With PBEsol on r²SCAN+rVV10 geometries, we obtain for a shorted capacitor of polar (Pca21) Hf0.5Zr0.5O2 (001) between O-ended IrO2(100) electrodes (8 cation planes thick, ordered alloy, rutile IrO2 strained to fit the film, abrupt single-domain model, polarization counted from cubic fluorite, with 1/2 O added for each outermost cation at its top interface, polarized toward the top interface, reached by spontaneous reversal from the opposite polarity) (remark: not checked against measurements; the reference film became distorted at an interface; includes any change in the interface's reconstruction) an energy change from the stoichiometric interface (relative to O2 at 0 K, uncorrected, with the stoichiometric capacitor polarized the opposite way) of -0.34 eV per O added.
Calculations on a shorted capacitor of polar (Pca21) Hf0.5Zr0.5O2 (001) between N-ended TiN(111) electrodes (8 cation planes thick, ordered alloy, rock-salt TiN strained to fit the film, abrupt single-domain model, polarization counted from cubic fluorite, with 1/2 O added for each outermost cation at its top interface, polarized away from the top interface) with RPBE on r²SCAN+rVV10 geometries (remark: not checked against measurements; an electrode reconstructed; an electrode reconstructed in the reference capacitor; includes any change in the interface's reconstruction) yield an energy relative to the stoichiometric interface (O2 reference at 0 K, uncorrected) of -3.33 eV per O added.
Calculations on a shorted metal-ferroelectric-metal structure of Pca2_1 HfO2(001) with Mo(110) as top and bottom electrodes (8 cation planes thick, bcc Mo strained to fit the film, abrupt single-domain model, polarization counted from cubic fluorite, with 1 O added for each outermost cation at its top interface, polarized away from the top interface) with LDA on r²SCAN+rVV10 geometries (remark: not checked against measurements; an energy is sensitive to the k-mesh; includes any change in the interface's reconstruction) yield an energy relative to the stoichiometric interface (O2 reference at 0 K, uncorrected) of -4.25 eV per O added.